DFT results

| Formula | Symmetry | Theory | Nearest neighbours (Si–Si) [Å] | Nearest neighbours (Sn–Si) [Å] | Nearest neighbours (Sr–Si) [Å] |
|---|---|---|---|---|---|
| Si1 Sn1 Sr1 | C2/m, No. 12 | r²SCAN | 2.39 | 2.67 | 3.15 |